formula, space group, method, me* [m_e]
C10H9ClN4OS, P-1, r²SCAN+rVV10, 16.00
Al2Cl8Sr, "P2/c, monoclinic", r²SCAN+rVV10, 0.53
C7H6Cl2OS, "P212121, orthorhombic", r²SCAN+rVV10, 3.00
K3O8P2Tm, "P21/m, monoclinic", r2SCAN, 0.54